First-principles data

Q: What does PBEsol+DMFT give for Bi substituting for Si (next to 2 Co, 2 Ni and 1 Si) in Hf2CoNi3Si4 (P-4m2) (25% Bi)?
A: The largest paramagnetic-state d-shell local moment at long times is 0.327 μB and the maximum short-time (τ = 0) d-shell moment is 1.386 μB.

Q: What does PBEsol+DMFT give for Ni_Mn in Br₅Li₂Mn (Cm) (site fraction 1/4)?
A: The largest paramagnetic-state d-shell local moment at long times is 4.187 μB and the maximum short-time (τ = 0) d-shell moment is 4.276 μB.

Q: What does PBEsol+DMFT give for CMoTi (R3m)?
A: The largest paramagnetic-state d-shell local moment at long times is 0.114 μB, the maximum short-time (τ = 0) d-shell moment is 1.752 μB and the ratio of the quasiparticle effective mass to the band mass is 1.120.

Q: What does PBEsol+DMFT give for Ni₄RuTa (F-43m)?
A: The largest paramagnetic-state d-shell local moment at long times is 0.281 μB and the maximum short-time (τ = 0) d-shell moment is 1.536 μB.

Q: What does PBEsol+DMFT give for neutral Vac_V in Ge₂NiPd₂V (P-4m2) (24-atom supercell)?
A: The largest paramagnetic-state d-shell local moment at long times is 1.910 μB and the maximum short-time (τ = 0) d-shell moment is 2.562 μB.

Q: What does PBEsol+DMFT give for Co₂MnTa (Fm-3m)?
A: The largest paramagnetic-state d-shell local moment at long times is 3.534 μB and the maximum short-time (τ = 0) d-shell moment is 3.696 μB.

Task: estimate the PBEsol+DMFT result for S substituting for O (next to 2 Cr and 1 Ta) in ZrTaCr2O8 (Cmmm) (1 in 16).
Answer: largest paramagnetic-state d-shell local moment at long times 2.899 μB and maximum short-time (τ = 0) d-shell moment 3.066 μB

Task: estimate the PBEsol+DMFT result for O₆Rh₂Sr (P-31m).
Answer: largest paramagnetic-state d-shell local moment at long times 0.468 μB and maximum short-time (τ = 0) d-shell moment 1.542 μB

Q: What does PBEsol+DMFT give for Sb_Fe in CuAl2-type FeGe₂ (site fraction 1/8)?
A: The largest paramagnetic-state d-shell local moment at long times is 1.555 μB and the maximum short-time (τ = 0) d-shell moment is 2.168 μB.

Q: What does PBEsol+DMFT give for a (010) surface slab of Ir₂Pt (thickness of about 12 Å, with substitution of the outermost Ir by Co)?
A: The largest paramagnetic-state d-shell local moment at long times is 1.305 μB, the maximum short-time (τ = 0) d-shell moment is 1.804 μB and the ratio of the quasiparticle effective mass to the band mass is 2.129.

Q: What does PBEsol+DMFT give for Mo_Mn in Al₉Mn₃Si (P6₃/mmc) (site fraction 1/6)?
A: The largest paramagnetic-state d-shell local moment at long times is 1.053 μB and the maximum short-time (τ = 0) d-shell moment is 2.137 μB.

Q: What does PBEsol+DMFT give for Co_V in α-Cu₃O₈V₂ (site fraction 1/4)?
A: The largest paramagnetic-state d-shell local moment at long times is 0.856 μB.

Q: What does PBEsol+DMFT give for the (010) surface of HNiOCl (R3m) (6.5 Å film)?
A: The largest paramagnetic-state d-shell local moment at long times is 1.878 μB and the maximum short-time (τ = 0) d-shell moment is 1.911 μB.

Q: What does PBEsol+DMFT give for the CMn₂Sc₂Si₂ (1 0 0) surface (I4/mmm) (film thickness 9.4 Å)?
A: The largest paramagnetic-state d-shell local moment at long times is 2.400 μB and the maximum short-time (τ = 0) d-shell moment is 2.847 μB.

Q: What does PBEsol+DMFT give for CoNiPd (C2/m)?
A: The largest paramagnetic-state d-shell local moment at long times is 1.522 μB, the maximum short-time (τ = 0) d-shell moment is 1.856 μB and the ratio of the quasiparticle effective mass to the band mass is 3.558.

Task: estimate the PBEsol+DMFT result for CoFe₅ (P4/mmm).
Answer: largest paramagnetic-state d-shell local moment at long times 1.975 μB and maximum short-time (τ = 0) d-shell moment 2.432 μB